crystal & symmetry & case & functional & remark & result \\
\hline
ordered AlP0.125As0.375Sb0.5 & R3m, No. 160 & - & HSE & doubtful: it includes the strain energy of another functional's geometry & E_f -0.4 eV per atom \\
Y3CuO & Cmcm & neutral Y-on-Cu antisite, 30-atom cell, from the pure elements & HSE & doubtful: it includes the strain energy of another functional's geometry & defect formation enthalpy ΔHf 2.4 eV \\
Ga7NP2As4 & P1, No. 1 & - & PBEsol+D3(BJ) & - & theoretical energy gap between occupied and unoccupied states 0.127 eV \\
NbMo2C3 & P-62c & - & r²SCAN & - & polycrystalline transverse sound velocity 4.872 km s⁻¹; Debye temperature ΘD from the average sound velocity 730.3 K \\
Pt6S7O & R32, No. 155 & - & GGA-PBEsol & doubtful: the cell and its end members may not have kept one structure & mixing enthalpy with respect to Pm-3n Pt3O4 and Pm-3n Pt3S4 35.70 meV atom⁻¹ \\
ZrPd14In & P4/mmm, No. 123 & neutral Pd-site vacancy (site 1 of 5), 32-atom simulation cell & MS-PBEl & - & DOS within ~0.4 eV of EF 1.051 states/eV per atom \\
ordered SnZnTe1.75Se0.25 & Cm, No. 8 & - & rev-vdW-DF2 & - & index of refraction n for 193 nm light 1.175; imaginary refractive index (193 nm) 2.125 \\
ScPdSi & P31m & Ta substituting for Sc, 1 in 9 & rev-vdW-DF2 & - & DOS within ~0.4 eV of EF 0.533 states/eV per atom \\